First-principles data

* intermetallic Co₂AgCu₄ (C2/m): PBE heat of formation 0.19 eV/atom
* intermetallic Mn₂CoNi (P4/mmm): PBEsol heat of formation 0.04 eV/atom
* SnPtS₄ (tin platinum sulfide) (C2/m), two-dimensional crystal, 1 layer: MS2 (remark: doubtful: it includes the strain energy of another functional's geometry) heat of formation -0.44 eV/atom
* ScGaIn2O6 (R3): PBE (remark: doubtful: it includes the strain energy of another functional's geometry) heat of formation -2.02 eV/atom
* CaGa₄O₇ (calcium gallium oxide) (C2/c): WC (remark: doubtful: it includes the strain energy of another functional's geometry) heat of formation -2.10 eV/atom
* ordered Si₀.₅Ge₀.₅O₂ (I4₁md): SevenNet-0 (machine-learned potential) heat of formation -2.12 eV/atom
* Bi2SbAsSeTe5 (Pm): SevenNet-l3i5 (machine-learned potential) (remark: doubtful: it includes the strain energy of another functional's geometry) heat of formation -0.15 eV/atom
* EuAl2Ga2 (I4/mmm): r2SCAN (remark: doubtful: it includes the strain energy of another functional's geometry) heat of formation -0.50 eV/atom
* CdNi2O4 (Fd-3m): WC (remark: doubtful: it includes the strain energy of another functional's geometry) heat of formation -0.94 eV/atom
* Ta₂WPtSi₄ (tantalum tungsten platinum silicide) (Pm): PET-OMat-S (machine-learned potential) heat of formation -0.22 eV/atom
* intermetallic YNi₂Rh₃ (Cmmm): PBEsol heat of formation -0.28 eV/atom
* Sb₂Se₂Te (R3m): r²SCAN+D3(BJ) (remark: doubtful: it includes the strain energy of another functional's geometry) heat of formation -0.23 eV/atom
* CsAlBr₄ (cesium aluminum bromide) (Pnma): PET-OMAD-S+D3(BJ) (machine-learned potential) heat of formation -1.67 eV/atom
* Ga₃Al₃AsP₅ (Cm): revPBE+D3(BJ) (remark: doubtful: it includes the strain energy of another functional's geometry) heat of formation -0.42 eV/atom
* ordered ScIn₀.₅Ga₀.₅O₃ (P-3m1): PBEsol heat of formation -2.56 eV/atom
* Ag2LiCl2Br (P3m1): PBEsol heat of formation -0.85 eV/atom
* ZnSiN₂ (R3m): LDA heat of formation -0.82 eV/atom
* AgCu2Sn (Cmcm): r2SCAN heat of formation 0.09 eV/atom
* HfGeN₂O (Cc): PBE heat of formation -1.28 eV/atom
* intermetallic RuIrZnSn (P4mm): PBEsol heat of formation -0.08 eV/atom
* MoSeTe (P6₃mc), two-dimensional crystal, 1 layer: MACE-MPA-0+D3(BJ) (machine-learned potential) heat of formation -0.35 eV/atom
* NiP (nickel phosphide) (Pbca): RPBE (remark: doubtful: it includes the strain energy of another functional's geometry) heat of formation -0.36 eV/atom
* BaCa2F6 (Immm): PBE heat of formation -3.86 eV/atom
* BiSbSeTe₂ (R3m), two-dimensional crystal, 1 layer: r2SCAN (remark: doubtful: it includes the strain energy of another functional's geometry) heat of formation -0.24 eV/atom
* intermetallic Hf₂Al₃ (Fdd2): LDA (remark: doubtful: it includes the strain energy of another functional's geometry) heat of formation -0.43 eV/atom
* intermetallic Au₃Ag (C2/m): PW91 (remark: doubtful: it includes the strain energy of another functional's geometry) heat of formation 0.01 eV/atom
* CuSnO2 (P4mm), sheet, 1 layer: SevenNet-0 (machine-learned potential) (remark: doubtful: it includes the strain energy of another functional's geometry) heat of formation -0.89 eV/atom
* ordered SrZr₀.₅Ti₀.₅O₃ (I4/m): PBE (remark: doubtful: it includes the strain energy of another functional's geometry) heat of formation -3.34 eV/atom
* ordered Sn₀.₅Ge₀.₂₅Si₀.₂₅O₂ (P2/m): PBEsol heat of formation -1.92 eV/atom
* ordered Na₀.₅Li₀.₅TaO₃ (R3): optB88-vdW (remark: doubtful: it includes the strain energy of another functional's geometry) heat of formation -3.01 eV/atom
* 4Hc-TaSe₂: rev-vdW-DF2 (remark: doubtful: it includes the strain energy of another functional's geometry) heat of formation -0.82 eV/atom
* SnS (tin sulfide) (Pnma): MS2 (remark: doubtful: it includes the strain energy of another functional's geometry) heat of formation -0.47 eV/atom [measured: formation enthalpy = -100.4 kJ/mol (298 K, marked uncertain)]